We ran scalar-relativistic CCSD(T) on an isolated Cl⁰–Y⁰ atom pair (state: lowest found, energy reference: free atoms) (remark: not checked against measurements; less sure, as one determinant describes the pair poorly) and found that its interaction energy (1.1 Å apart) is 84.52 eV.
When an isolated pair of neutral B and I atoms (lowest electronic state found, relative to the separate atoms) is calculated with scalar-relativistic MP2 (remark: not checked against measurements), the interaction energy (1.1 Å apart) is 38.21 eV, the interaction energy (1.2 Å apart) is 23.80 eV, the interaction energy (1.3 Å apart) is 13.92 eV, the interaction energy (1.4 Å apart) is 7.263 eV, the interaction energy (1.5 Å apart) is 2.864 eV and the interaction energy (1.6 Å apart) is 0.018 eV.
When an isolated In⁰–Cs⁰ atom pair (state: lowest found, energy reference: free atoms) is calculated with scalar-relativistic ωB97M-V (remark: not checked against measurements), the interaction energy (0.35 Å apart) is 9704.9 eV, the interaction energy (0.4 Å apart) is 6794.2 eV, the interaction energy (0.45 Å apart) is 4906.4 eV, the interaction energy (0.5 Å apart) is 3625.3 eV, the interaction energy (0.6 Å apart) is 2038.6 eV and the interaction energy (0.7 Å apart) is 1204.0 eV.
When an isolated O⁰–F⁰ atom pair (state: lowest found, energy reference: free atoms) is calculated with scalar-relativistic MP2 (remark: not checked against measurements; the basis may hold a barely bound electron too tightly), the interaction energy (0.7 Å apart) is 48.04 eV.
We ran scalar-relativistic LDA on an isolated P⁰–Te⁰ atom pair (state: lowest found, energy reference: free atoms) (remark: not checked against measurements) and found that its interaction energy (2 Å apart) is -3.566 eV and its interaction energy (2.2 Å apart) is -4.392 eV.
We ran scalar-relativistic r²SCAN on an isolated Ne⁰–Sb⁰ atom pair (state: lowest found, energy reference: free atoms) (remark: not checked against measurements) and found that its interaction energy (0.2 Å apart) is 9261.3 eV, its interaction energy (0.25 Å apart) is 5700.9 eV, its interaction energy (0.3 Å apart) is 3762.8 eV, its interaction energy (0.35 Å apart) is 2625.4 eV, its interaction energy (0.4 Å apart) is 1882.7 eV and its interaction energy (0.45 Å apart) is 1362.9 eV.
When an isolated He⁰–Cl⁰ atom pair (state: lowest found, energy reference: free atoms) is calculated with scalar-relativistic ωB97M-V (remark: not checked against measurements), the interaction energy (1.2 Å apart) is 6.071 eV, the interaction energy (1.3 Å apart) is 4.318 eV, the interaction energy (1.4 Å apart) is 3.058 eV, the interaction energy (1.5 Å apart) is 2.155 eV, the interaction energy (1.6 Å apart) is 1.511 eV and the interaction energy (1.8 Å apart) is 0.726 eV.
We ran scalar-relativistic PBE0 on an isolated pair of neutral W and Os atoms (lowest electronic state found, relative to the separate atoms) (remark: not checked against measurements; lacks spin-orbit coupling, which matters here) and found that its interaction energy (1.8 Å apart) is -1.516 eV and its interaction energy (2 Å apart) is -3.674 eV.
We ran scalar-relativistic PBE0 on an isolated pair of neutral Be and I atoms (lowest electronic state found, relative to the separate atoms) (remark: not checked against measurements) and found that its interaction energy (0.45 Å apart) is 650.7 eV, its interaction energy (0.5 Å apart) is 494.6 eV, its interaction energy (0.6 Å apart) is 292.7 eV, its interaction energy (0.7 Å apart) is 178.6 eV, its interaction energy (0.8 Å apart) is 113.5 eV and its interaction energy (0.9 Å apart) is 75.00 eV.
When an isolated pair of neutral He and Ti atoms (lowest electronic state found, relative to the separate atoms) is calculated with scalar-relativistic LDA (remark: not checked against measurements), the interaction energy (2 Å apart) is -0.055 eV, the interaction energy (2.2 Å apart) is -0.046 eV and the interaction energy (2.4 Å apart) is -0.030 eV.
When an isolated Ne⁰–Te⁰ atom pair (state: lowest found, energy reference: free atoms) is calculated with scalar-relativistic ωB97M-V (remark: not checked against measurements), the interaction energy (3 Å apart) is 0.059 eV and the interaction energy (3.25 Å apart) is 0.015 eV.
When an isolated As⁰–Cd⁰ atom pair (state: lowest found, energy reference: free atoms) is calculated with scalar-relativistic Hartree-Fock (remark: not checked against measurements), the interaction energy (2.2 Å apart) is 1.477 eV, the interaction energy (2.4 Å apart) is 0.598 eV and the interaction energy (2.6 Å apart) is 0.264 eV.